Computed values

crystal	space group	functional	shear modulus [GPa]	Young's modulus [GPa]
RaPt$_5$Si$_{12}$	#12	r²SCAN	71	182